SrZnGe [P63/mmc] | r2SCAN | formation energy per atom: -0.63 eV/atom
Cs$_2$RbAlBr$_6$ (cesium rubidium aluminum bromide) [Fm$\bar{3}$m] | DD-RSH-CAM with spin-orbit coupling | calculated band gap: 6.47 eV
RbBr$_3$ (rubidium bromide) [Pnma] | r2SCAN | density: 3.74 g cm⁻³ | cohesive energy (E$_{coh}$): 2.25 eV/atom
Rb-Ba-Ga-Bi compound RbBaGaBi$_2$ [Cmc2$_1$] | r2SCAN | atomic volume: 41.1 A^3/atom